Task: estimate the DFT (r2SCAN) result for orthorhombic Hf$_{2}$AlSi (Amm2, No. 38).
Answer: V/N 18.0 A^3/atom

Q: What does DFT (r2SCAN) give for hexagonal Zr$_{5}$Sn$_{3}$Si (P6$_{3}$/mcm, No. 193)?
A: The V/N is 21.3 A^3/atom.